Calculated properties

LAK on r2SCAN geometries gives a Zn atom (bonded to 4 O; 3.29 Å from the defect) at an O vacancy holding one H (charge -1; as H on metal; the missing O was bonded to 1 In, 1 Ga and 1 Zn; nearest metals Ga at 1.8 Å, Zn at 2.1 Å, In at 2.6 Å, Zn at 2.7 Å and Zn at 3.3 Å) in amorphous InGaZnO4 (remark: such values missed their lab check; a learned potential made the glass; it may ionize in a larger cell; metals trap two of the electrons, and in HSE06 such forms are almost never as stable as charge +1; includes a lasting rearrangement of the glass) a ⁶⁷Zn NQCC (C_Q) of 44.4 MHz.

HSE06 on r2SCAN geometries predicts that a Zn atom (bonded to 4 O at 1.94 to 1.98 Å) in amorphous In-Zn oxide (In:Zn = 1:3) (defect-free, quenched sample 1) (remark: such values missed their lab check; a learned potential made the glass) has a ⁶⁷Zn NQCC (C_Q) of -11.3 MHz.